substitutional Hf_Zr defect at the (100) 180° domain wall of Pca2_1 Hf0.5Zr0.5O2, tetragonal distortion pattern retained, polar layers in registry, cations ordered in alternating (001) planes, q = 0, defect at fractional coordinates (0.5, 0, 0.5) of the nonpolar parent, 51 Å² of wall per defect, wall migration without O atoms leaving their cation tetrahedra / r2SCAN on r2SCAN+rVV10 geometries (remark: not checked against measurements; the fixed cell favours places midway through a step; depends on the cell's width) / energy barrier for the DW to step through the point defect, easy direction of motion: 0.316 eV / Ea for the wall step through the defect, harder direction: 0.316 eV / overall activation energy for the domain wall to cross the defect, easier direction: 0.316 eV / overall activation energy for the domain wall to cross the defect, harder direction: 0.316 eV
substitutional Zr_Hf defect at the (010) 180° domain wall of Pca2_1 HfO2, with the tetragonal pattern reversed and the polar layers in register, which is locally Pbca, at +1% biaxial strain across the polar axis, charge 0, defect at (0, 0, 0) of the non-polar parent's cell, one defect per 53 Å² of wall, wall moving with oxygen crossing the cation plane / PBEsol on r2SCAN+rVV10 geometries (remark: not checked against measurements) / energy barrier for the DW to step through the point defect, easy direction of motion: 0.836 eV / Ea for the wall step through the defect, harder direction: 0.841 eV / overall activation energy for the domain wall to cross the defect, easier direction: 0.841 eV / overall activation energy for the domain wall to cross the defect, harder direction: 0.843 eV / activation energy for motion of an equal area of pristine domain wall: 0.836 eV
a vacancy of O at the 180° domain wall on (010) in polar orthorhombic (Pca21) HfO2, with the tetragonal pattern reversed and the polar layers in register, which is locally Pbca, charge +2, defect at (0.25, 0.25, 0.25) of the non-polar parent's cell, 4-fold O site, one defect per 53 Å² of wall, wall moving with oxygen crossing the cation plane / r2SCAN on r2SCAN+rVV10 geometries (remark: not checked against measurements; uncorrected for its images' field, which can attract the wall) / energy barrier for the DW to step through the point defect, easy direction of motion: 1.347 eV / Ea for the wall step through the defect, harder direction: 1.376 eV / overall activation energy for the domain wall to cross the defect, easier direction: 1.440 eV / overall activation energy for the domain wall to cross the defect, harder direction: 1.441 eV
C substituting for N at the 180° domain wall on (21-30) in wurtzite AlN, IDB*, 1 kink/2½ cells, kinks shift with the DW step, ε_biaxial = +4% ⊥ polar axis, q = -1, 1 defect/83 Å² of DW / LDA on r2SCAN+rVV10 geometries (remark: not checked against measurements; uncorrected for its images' field, which can attract the wall) / energy barrier for the DW to step through the point defect, easy direction of motion: 0.446 eV / Ea for the wall step through the defect, harder direction: 0.448 eV / overall activation energy for the domain wall to cross the defect, easier direction: 0.671 eV / overall activation energy for the domain wall to cross the defect, harder direction: 0.681 eV